formula  symmetry  theory  remark  result
FeCoC2O6  R-3  DFT (LDA)  -  E_form -1.39 eV atom⁻¹
GeBi3SbTe7  P3m1  HSE06@PBE  doubtful: the step to a band edge, which was taken from another method's bands, may not hold here  computed minimum direct energy gap 0.578 eV